DFT results

Q: What does GGA-PBEsol give for the (100) surface of CsCNO in Pnma (11.7 Å film)?
A: The surface energy is 0.10 J/m2.

Q: What does PET-MAD-S 1.6 (machine-learned potential) give for the (11-20) surface plane of GeSSeSn in R3m, rhombohedral (6.0 Å slab)?
A: The surface energy is 0.39 J/m2.

Task: estimate the r²SCAN result for the (11-20) surface plane of CGe3 in R3m, rhombohedral (5.5 Å slab) (remark: doubtful: it includes the strain energy of another functional's geometry).
Answer: surface energy 0.87 J/m2

Q: What does GGA-PBE give for the (100) surface plane of O4ScTa in Cmmm, orthorhombic (13.3 Å slab) (remark: doubtful: it includes the strain energy of another functional's geometry)?
A: The surface energy is 1.62 J/m2.

Q: What does SevenNet-0 (machine-learned potential) give for the (010) surface plane of C3Ta2Zr in Immm, orthorhombic (4.6 Å slab)?
A: The surface energy is 1.43 J/m2.

Task: estimate the GGA-PBEsol result for the (001) surface plane of CrB-type SiYb in Cmcm, orthorhombic (11.5 Å slab).
Answer: surface energy 1.02 J/m2

Task: estimate the GGA-PBEsol result for the (001) surface plane of In2PtSr in Cmcm, orthorhombic (3.9 Å slab).
Answer: surface energy 1.02 J/m2

Q: What does MEAM (force field) give for the (10-10) surface plane of C14 CaMg2 (16.2 Å slab)?
A: The surface energy is 0.69 J/m2.

Q: What does DFT-LDA give for the (110) surface plane of B2 BrRb (17.3 Å slab)?
A: The surface energy is 0.24 J/m2.

Q: What does GGA-PBEsol give for the (100) surface plane of S2V in P42/mnm, tetragonal (14.2 Å slab)?
A: The surface energy is 0.54 J/m2.

Q: What does r²SCAN+D3(BJ) give for the (010) surface plane of GaInN2 in Cm, monoclinic (5.0 Å slab) (remark: doubtful: it includes the strain energy of another functional's geometry)?
A: The surface energy is 1.87 J/m2.

Task: estimate the DFT-LDA result for the (11-20) surface plane of MgO2Zn in P3m1, trigonal (8.2 Å slab) (remark: doubtful: it includes the strain energy of another functional's geometry).
Answer: surface energy 1.55 J/m2

Task: estimate the GGA-PBE result for the (10-10) surface of RbMnBr3 in P63/mmc (6.6 Å film).
Answer: surface energy 0.07 J/m2

Task: estimate the RPBE result for the (010) surface plane of Ge2Si4W3 in C2/m, monoclinic (6.9 Å slab) (remark: doubtful: it includes the strain energy of another functional's geometry).
Answer: surface energy 1.87 J/m2

Task: estimate the DFT-LDA result for the (100) surface plane of Co2GeSi in P21, monoclinic (17.9 Å slab) (remark: doubtful: it includes the strain energy of another functional's geometry).
Answer: surface energy 1.91 J/m2

Task: estimate the PET-OMAD-S (machine-learned potential) result for the (100) surface plane of La3Sc in Imm2, orthorhombic (5.4 Å slab).
Answer: surface energy 0.82 J/m2